DFT results

formula & symmetry & system & method & remark & E_f [eV per atom] \\
\hline
Hf₂TaSe₆ & R-3, No. 148 & - & PET-OMAD-S (machine-learned potential) & doubtful: it includes the strain energy of another functional's geometry & -1.1 \\
Ag₆NiRh₂Au₃ & Cmmm, No. 65 & - & AM05 & doubtful: it includes the strain energy of another functional's geometry & 0.2 \\
Ag₂BiInS₄ & Pmn2₁, No. 31 & - & r2SCAN & - & -0.4 \\
Hf₂Zr₂TiSe₁₀ & Cm, No. 8 & - & optPBE-vdW & doubtful: it includes the strain energy of another functional's geometry & -1.3 \\
Mg₄Rh₅Zn & P4/mmm, No. 123 & - & PET-OMAD-S (machine-learned potential) & - & -0.4 \\
MgCd2ZnS4 & R3m & - & SevenNet-l3i5+D3(BJ) (machine-learned potential) & - & -0.9 \\
CaTlTeI & R3m, No. 160 & sheet, thickness 1 layer & rVV10 & - & -1.2 \\
Mg₂NiBr₆ & C2/m, No. 12 & sheet, thickness 1 layer & rVV10 & - & -1.3 \\
RhZnSn & F-43m, No. 216 & - & HSE06 & doubtful: it includes the strain energy of another functional's geometry & -0.4 \\
YAlGeO₅ & Pbam, No. 55 & - & HSE06 & doubtful: it includes the strain energy of another functional's geometry & -2.9 \\
Sc₂NiPtSe₇ & Imma, No. 74 & - & vdW-DF & doubtful: it includes the strain energy of another functional's geometry & -0.8 \\
Zr₃ZnO & Cmcm, No. 63 & - & HSE06 & - & -1.3 \\
Y₆C₂NTe₃ & C2/m, No. 12 & - & HSE06 & doubtful: it includes the strain energy of another functional's geometry & -1.3 \\
SrRuGa & P4/nmm, No. 129 & - & optB88-vdW & doubtful: it includes the strain energy of another functional's geometry & -0.3 \\
Zr₂IrPtSi₂ & Pmn2₁, No. 31 & - & HSE06 & doubtful: it includes the strain energy of another functional's geometry & -1.3 \\
Ga8AsN7 & Fm-3m & - & PET-OMat-S (machine-learned potential) & - & 0.2 \\
Yb₄Ni₈Sn₃Pb & P4/mmm, No. 123 & - & PET-OMat-S (machine-learned potential) & - & -0.3 \\
cubic Rb3Bi & Fm-3m & - & AM05 & - & -0.4 \\
La₂Sc₂O₄SeS & Amm2, No. 38 & - & r2SCAN & - & -3.3 \\
InGaAl₆As₆BiSb & Cm, No. 8 & - & PBEsol & - & -0.2 \\
SnGe₃S₆SeTe & R3m, No. 160 & - & PET-OMat-S (machine-learned potential) & - & -0.2 \\
Mo₈Rh₄Al₃Ni & I4/mmm, No. 139 & - & PBEsol & - & -0.1 \\
CdHgS₂ & P-4m2, No. 115 & - & r²SCAN+rVV10+SOC & doubtful: it includes the strain energy of another functional's geometry & -0.6 \\
Ag₄Au₄Ga₂Sb & C2/m, No. 12 & - & LDA & - & -0.1 \\
La3Y2 & R-3m & - & LDA & doubtful: it includes the strain energy of another functional's geometry & 0.1 \\
Pd3AgAu4In4 & P3m1 & - & SevenNet-0 (machine-learned potential) & - & -0.3 \\
Ti₄Fe₅Al & P4/mmm, No. 123 & - & SevenNet-l3i5 (machine-learned potential) & - & -0.5 \\
SnNi₂S₃ & P-3m1, No. 164 & - & rev-vdW-DF2 & doubtful: it includes the strain energy of another functional's geometry & -0.5 \\
TaSi₆C₇ & R3m, No. 160 & - & HSE06 & - & -0.2 \\
ZrMoSe₄ & Cm, No. 8 & - & PET-OMAD-S (machine-learned potential) & doubtful: it includes the strain energy of another functional's geometry & -0.9 \\
Sn₃Pb₃O₈ & Pm, No. 6 & - & PBEsol & - & -1.1 \\
W2Si3C5 & Imm2 & - & r2SCAN & - & 0.3 \\